{"compound": "the reaction CH2CC* → CH2C* + C* on Mo/N-terminated β-Mo2N(001)", "method": "harmonic transition-state theory on r2SCAN+rVV10//rev-vdW-DF2", "remark": "the same calculation in rev-vdW-DF2 missed its lab check on barriers", "log10 of the site-normalized backward rate constant in s⁻¹ at unit coverages, 300 °C": -8.1}
{"compound": "In2O3 (amorphous)", "system": "O atom (bonded to 4 In; 3.38 Å from the defect) at interstitial H (charge +1; as a hydroxyl; nearest metals In at 2.5 Å, In at 2.6 Å, In at 2.7 Å, In at 2.8 Å and In at 3.0 Å)", "method": "HSE06 on r2SCAN geometries", "remark": "such values missed their lab check; a learned potential made the glass", "¹⁷O quadrupolar coupling constant C_Q [MHz]": -3.56}
{"compound": "alpha-quartz silica", "system": "Si(i), spin-polarized, total moment 0 μB at charge state +2 and 1 μB at charge state +1, not the lowest-energy structure but a metastable one at charge state +2", "method": "HISS", "remark": "such values missed their lab check", "reorganization energy in charge state +2, from the optimized geometry of charge state +1 [eV]": 2.60, "reorganization energy in charge state +1, from the optimized geometry of charge state +2 [eV]": 2.66}
{"compound": "MoN (molybdenum mononitride)", "space_group": "Pnma", "system": "Cu impurity, rich limits from the elemental reference phases or the onset of spontaneous vacancy formation, neglecting secondary compound phases", "method": "PBEsol on r2SCAN geometries", "remark": "the same calculation in r2SCAN missed its lab check; the perfect host can distort, which makes this less sure; this route is in doubt", "Mo-rich equilibrium activation enthalpy of diffusion via V_Mo, with its most stable site as the zero of energy [eV]": 3.68, "equilibrium activation energy Q for diffusion via Mo vacancies in the N-rich limit, measured from its lowest-energy site [eV]": 2.61}
{"compound": "gas-phase ion-pair formation e⁻ + SnMe(NMe2)3 → SnMe(NMe2)2⁺ + NMe2⁻ + e⁻", "method": "r2SCAN-D4//ωB97X-D3(BJ)", "remark": "not checked against measurements", "Eth (thermochemical, 0 K) [eV]": 7.90}
{"compound": "Cl/Si(100)-(2×1) at one Cl per dimer atom", "system": "reaction Si2H6 → SiH2(SiH3)* + H* (opening one of the surface's Si-Si bonds), 1.18 nm² supercell", "method": "ωB97M-V//r2SCAN+rVV10", "remark": "not checked against measurements", "ΔEr for forming the adsorbed products from the non-interacting reactants [eV]": 0.49}
{"compound": "the gas-phase dissociative electron attachment e⁻ + SOCl → SO + Cl⁻", "method": "B2GP-PLYP-D3(BJ)//ωB97X-D3(BJ)", "remark": "not checked against measurements", "Eth (thermochemical, 0 K) [eV]": -1.30}
{"compound": "zinc-blende SiGe", "space_group": "F-43m", "system": "interstitial W, an ordered alloy, net spin 1 μB at charge +1 and 0 μB at charge 0", "method": "HSE", "mass-weighted displacement ΔQ between charge states +1 and 0 [amu^½ Å]": 1.61, "maximum atomic displacement between charge states +1 and 0 [Å]": 0.09}
{"compound": "In-Ga-Zn oxide (amorphous, 2:2:1 metal atomic ratio)", "system": "In atom (with a share of the trapped electrons; neighbours O at 2.18, 2.19, 2.22, 2.23 and 2.37 Å; nearest metal In at 2.79 Å; 2.87 Å from the defect) at interstitial H (charge -1; as a hydroxyl; nearest metals Zn at 2.4 Å, Zn at 2.5 Å, In at 2.8 Å, In at 2.9 Å and In at 2.9 Å)", "method": "LAK on r2SCAN geometries", "remark": "such values missed their lab check, which had only other elements; a learned potential made the glass; metals trap two of the electrons, and in HSE06 such forms are almost never as stable as charge +1; includes a lasting rearrangement of the glass", "C_Q (e²qQ/h) of ¹¹⁵In [MHz]": -190, "electric-field-gradient (EFG) asymmetry η": 0.56}
{"compound": "beta-silicon nitride", "space_group": "P6_3/m", "system": "H(N), N site at Wyckoff 2c (C3 axis), q = 0, H relaxed off-site, 1×10²⁰ defects/cm³, orientational average", "method": "r2SCAN + T-matrix and Boltzmann transport", "remark": "this method missed its lab check; this method makes the pure crystal's conductivity far too high; rough, as an atom is too loosely held to be harmonic", "300 K thermal resistivity rise due to defects [m K/kW]": 8.3}
{"compound": "the gas-phase reaction Hf(CH3O)(MeCp)2(CH3) + cyclo[NHSiH2NHSiH2] → Hf(cyclo[NSiH2NHSiH2])(MeCp)2(CH3) + CH3OH", "system": "second reactant: a molecular model of a silazane ring of two Si; surface modeled: silicon nitride", "method": "PBE0-D3(BJ)//ωB97X-D3(BJ)", "remark": "not checked against measurements; a structure keeps a stray imaginary mode; part of the path wasn't followed, so the barrier may be higher", "enthalpy of activation at 298 K (singlet pathway, from separated reactants) [kJ mol⁻¹]": 37.5}
{"compound": "amorphous InGaZnO4 of low density (4.75 g/cm³)", "system": "O atom (bonded to 2 In and 1 Ga at 1.83 to 2.14 Å), defect-free, quenched sample 6", "method": "HSE06 on r2SCAN geometries", "remark": "such values missed their lab check; a learned potential made the glass", "¹⁷O quadrupolar coupling constant C_Q [MHz]": 5.79}
{"compound": "α-Al2O3", "space_group": "R-3c", "system": "C on Al's site next to C on O's site, charge +3, atom: C with 3 O at 1.38 to 1.52 Å and 1 C at 1.49 Å, part of the defect", "method": "r²SCAN", "QTAIM atomic charge of C in the ground state [e]": 1.49}
{"compound": "In-Ga-Zn oxide (amorphous, 2:3:1 metal atomic ratio)", "system": "O atom (bonded to 2 In, 1 Ga and 1 Zn at 1.88 to 2.28 Å), defect-free quenched configuration #2", "method": "HSE06 on r2SCAN geometries", "remark": "such values missed their lab check; a learned potential made the glass", "¹⁷O quadrupolar coupling constant C_Q [MHz]": -3.07}
{"compound": "polar orthorhombic HfO2 (space group 29) with a cation-site Ce fraction of 12.5%", "system": "(111) layer biaxially strained by 0%, one Hf28Ce4O64 quasirandom cell, no configurational averaging", "method": "HSE06 on r2SCAN+rVV10 geometries", "remark": "not checked against measurements", "calculated band gap Eg (counting any defect levels) [eV]": 3.88}
{"compound": "cubic nickel monoaluminide", "space_group": "Pm-3m, cubic", "system": "substitutional chlorine on the aluminum site", "method": "r2SCAN + defect scattering theory", "remark": "not checked against measurements", "residual resistivity per atomic percent in the dilute limit [μΩ cm per at.%]": 12.0}
{"compound": "CCHCHCHC(C)CHC* → CCHC(C)CHCHCC* + H* on Ru(0001) precovered with 3.9 O/nm²", "system": "surface cell area 1.02 nm²", "method": "r2SCAN+rVV10//rev-vdW-DF2", "remark": "the same calculation in rev-vdW-DF2 missed its lab check on clean surfaces' barriers", "transition-state energy relative to the adsorbed reactant [eV]": 1.74, "transition-state energy relative to that on the clean surface, both referenced to the gas phase [eV]": 1.40}
{"compound": "amorphous In-Ga-Zn oxide (In:Ga:Zn = 1:4:1)", "system": "O atom (neighbours Ga at 1.87 Å (which has 4 O), Ga at 1.89 Å (3 O), Ga at 2.00 Å (4 O); 2.84 Å from the defect) at an O vacancy (charge +1; the missing O was bonded to 3 Ga; nearest metals Ga at 1.7 Å, Ga at 1.9 Å, Ga at 2.6 Å, Zn at 3.4 Å and Ga at 3.4 Å)", "method": "LAK on r2SCAN geometries", "remark": "not checked against measurements; a learned potential made the glass; this form is never the stable one in HSE06", "¹⁷O Fermi contact term [MHz]": -66.0, "¹⁷O hyperfine principal value (smallest in magnitude) [MHz]": -48.0, "¹⁷O hyperfine principal value (intermediate in magnitude) [MHz]": -49.0, "principal ¹⁷O hyperfine coupling constant of largest magnitude [MHz]": -101}
{"compound": "reaction Ni(iPr-amd)2* → Ni(CH3CH(CH3)NC(CH2)NCH(CH3)CH3)(iPr-amd)* + H* on Ni/Si-terminated NiSi(111) precovered with 2.6 H per nm²", "system": "1.54 nm² cell, iPr-amd: N,N'-diisopropylacetamidinate", "method": "r2SCAN+rVV10//rev-vdW-DF2", "remark": "the same calculation in rev-vdW-DF2 missed its lab check on clean surfaces' barriers; the layer rearranges into a higher form than its reference, and a lower one may exist", "transition-state energy relative to the gas-phase reactant [eV]": -2.04}
{"compound": "CNTi2", "space_group": "I4_1/amd", "system": "V_Ti–H complex, H coordination: 1 C, incl. E_f(V_Ti) vs. elemental Ti, H source: H2 gas", "method": "r2SCAN+rVV10 on rescaled r2SCAN geometries", "remark": "not checked against measurements", "E_sol (no ZPE) [eV]": 5.44, "energy of solution corrected for zero-point vibrations using r2SCAN frequencies [eV]": 5.55}
{"compound": "amorphous In-Zn mixed oxide with a molar In-to-Zn ratio of 1:2", "system": "In atom (bonded to 6 O at 2.14 to 2.27 Å) (the lower in coupling of 2 such), defect-free quenched configuration #2", "method": "r2SCAN with semicore states", "remark": "such values missed their lab check, which had only other elements; a learned potential made the glass", "C_Q (e²qQ/h) of ¹¹⁵In [MHz]": -160}
{"compound": "peroxide defect formed by hole self-trapping (charge state +2) in amorphous In-Ga-Zn-O (In:Ga:Zn = 1:1:2)", "system": "on atoms within a few Å of an O site at the top of the valence band, originally bonded to Zn at 1.93 Å, Zn at 1.97 Å, Zn at 1.98 Å, Zn at 2.04 Å, Fermi level at the conduction band minimum, against the perfect film", "method": "HISS", "remark": "a learned potential made the glass; not checked against measurements, and a related check on crystals missed; one site in one model", "formation energy of the defect in the +2 charge state [eV]": 4.45}
{"compound": "rhombohedral Sb2Te3", "space_group": "R-3m", "system": "interstitial Si", "method": "DD-RSH-CAM", "remark": "a further charge may be stable; a lower state may be missing; this method missed its lab check", "maximum stable charge state, q_max [e]": 2, "lowest thermodynamically stable charge state [e]": 0.00}
{"compound": "Ga0.75Sc0.25N with 50% cation-site Al doping in the layered-hexagonal (h-BN-type) phase, layers held planar", "system": "σ = 0, single SQS configuration, Al24Sc12Ga12N48", "method": "LDA", "remark": "not checked against measurements", "energy above the wurtzite phase [meV per formula unit]": 135.9}
{"compound": "Zr-doped tetragonal HfO2 (P42/nmc) with 50% of the cation sites substituted", "system": "σ = 0, single SQS configuration, Hf16Zr16O64", "method": "r2SCAN+rVV10", "smallest pseudocubic lattice constant [Å]": 5.064, "intermediate pseudo-cubic cell parameter [Å]": 5.064, "length of the longest pseudocubic cell edge [Å]": 5.190}
{"compound": "amorphous Ta2O5 with 4.7 OH/nm²", "system": "HfCl4 adsorbed on a full inhibitor layer of ethanol (bound by EtOH + OH* → C2H5O* + H2O; 4.7 per nm²), 1.27 nm² supercell", "method": "r2SCAN+rVV10", "remark": "one patch of a glass that a learned potential made; the slab has a lower form", "d(Hf_mol···H_inh), shortest [Å]": 3.34, "Hf height of the precursor above the pristine layer's top heavy atom [Å]": 1.5, "net molecular charge in the adsorbed state (Bader partitioning) [e]": 0.01}
{"compound": "Al (aluminum)", "space_group": "Fm-3m", "system": "Ti on one Al site paired with S displaced from the center of a second, vacant Al site, supercell, N_sites = 108", "method": "RPBE on rescaled r2SCAN geometries", "remark": "the same calculation in r2SCAN missed its lab check on indium's pairs in Cu and Ag; takes r2SCAN's k-mesh correction, which is too large for this functional; may include binding to the vacancy beside S; the interaction reaches far, so further shells and periodic images may matter", "E_bind for the most energetically favourable geometry found (positive if bound) [eV]": 0.183}
{"compound": "SiCO glass without hydrogen (carbon content 9 at.%, represented by Si42C10O64)", "system": "reaction Si-C + NH3 → Si-NH2 + H-C of one molecule with one Si-C bond, one representative site: d(Si–C) = 1.89 Å, attacked Si neighbors 3 O + 1 C, leaving C neighbors 4 Si, ∠Si–C–Si = 107°, 114°, 117° from this bond", "method": "rev-vdW-DF2 on r2SCAN+rVV10 geometries", "remark": "barely checked against measurements; the glass is a bond-switching model; other bonds change too; probably about 0.2 eV too low, to judge by coupled cluster on molecules; includes the molecule's move from another atom, where it may react more easily", "E_act with respect to the molecule's most favorable state next to the bond [eV]": 2.80}
{"compound": "Os (osmium)", "space_group": "P6_3/mmc", "system": "self-supporting film (orientation (10-10), thickness 3.09 nm), film of 26 atomic layers, two Os-terminated surfaces cut 0.79 Å above the underlying layer, conduction along [1-210] at 300 K, site-projected using atomic spheres", "method": "r²SCAN", "remark": "magnetic here, unlike the bulk, perhaps spuriously; functionals differ widely on its moments", "relative contribution of atomic layer 7 from the top to the ballistic conductance [%]": 3.4, "relative contribution of atomic layer 8 from the top to the ballistic conductance [%]": 3.2, "relative contribution of atomic layer 9 from the top to the ballistic conductance [%]": 3.3, "relative contribution of atomic layer 10 from the top to the ballistic conductance [%]": 3.5, "relative contribution of atomic layer 11 from the top to the ballistic conductance [%]": 3.5, "relative contribution of atomic layer 12 from the top to the ballistic conductance [%]": 3.4}
{"compound": "cleavage of the MoO–OH bond in gas-phase MoO(OH)", "method": "B2GP-PLYP-D3(BJ)//ωB97X-D3(BJ)", "remark": "not checked against measurements", "BDE(0 K) [eV]": 5.03}
{"compound": "bare C54 TiSi2(001) surface", "system": "dicarbonyl(methylcyclopentadienyl)(nitrosyl)molybdenum adsorbed, at a gas pressure of 10 Pa, in a 1.57 nm² simulation cell", "method": "transition-state theory on rev-vdW-DF2//r2SCAN+rVV10", "remark": "not checked against measurements; the adsorbed molecule has a nearly broken bond; the slab has a lower form", "log10 of the equilibrium fractional coverage by the intact molecule at 250 °C, ignoring reactions": 0.0}
{"compound": "reaction Mo((CH3)3CN)2(N(CH3)2)2* → Mo(CH3C(CH2)(CH3)N)((CH3)3CN)(N(CH3)2)2* + H* on Mo(111)", "method": "harmonic transition-state theory on r2SCAN+rVV10//rev-vdW-DF2", "remark": "the same calculation in rev-vdW-DF2 missed its lab check on barriers", "decadic logarithm of the forward rate coefficient in s⁻¹ at 200 °C": 8.2, "decadic logarithm of the forward rate coefficient in s⁻¹ at 300 °C": 9.0, "decadic logarithm of the forward rate coefficient in s⁻¹ at 400 °C": 9.6, "log10 of the site-normalized backward rate constant in s⁻¹ at unit coverages, 300 °C": 4.6, "log10 of the reaction probability per gas-surface collision at 300 °C": 0.0}